MgZnNI [Pmma], temperature: 300; Boltzmann equation in PET-MAD, on a structure that the potential relaxed and DFT didn't; relative weight of the Wigner coherence term in κ_lat at 300 K (BTE with an ML interatomic potential) 3 %; four-phonon scattering rate normalized to the total rate for heat-carrying phonons at 300 K (BTE with MLP force constants) 15 %; phonon mean free path at 50% cumulative lattice thermal conductivity at 300 K (BTE, machine-learning potential) 21.3 nm
NdAgTe2 [P212121, orthorhombic], temperature: 300; Boltzmann equation in PET-OMat, on a structure that the potential relaxed and DFT didn't; relative weight of the Wigner coherence term in κ_lat at 300 K (BTE with an ML interatomic potential) 38 %; four-phonon scattering rate normalized to the total rate for heat-carrying phonons at 300 K (BTE with MLP force constants) 11 %; phonon mean free path at 50% cumulative lattice thermal conductivity at 300 K (BTE, machine-learning potential) 24.5 nm; lattice thermal conductivity κa at 300 K (Boltzmann transport, ML potential) 0.67 W/(m·K); lattice thermal conductivity along the b axis at 300 K from the Boltzmann transport equation with a machine-learning potential 0.62 W/(m·K); κL,c(300 K) from MLIP + phonon BTE 0.58 W/(m·K)